zinc blende AlN with B on 4.17% of the cation sites, stress-free, one quasi-random Al46B2N48 cell by r2SCAN (remark: the same calculation in HSE06 missed its lab check) -> computed E_g (counting any defect levels) 3.90 eV